| Crystal | Space group | Theory | Work function [eV] |
|---|---|---|---|
| orthorhombic MoAlGe (011) | F222, orthorhombic | r2SCAN | 4.44 |
| tetragonal Ta$_8$Zn (210) | I4/mmm, tetragonal | r2SCAN | 4.00 |
| CuAl2-type dimanganese boride (312) | - | r2SCAN | 4.43 |
| orthorhombic IrCuB (110) | Fdd2, orthorhombic | r2SCAN | 4.74 |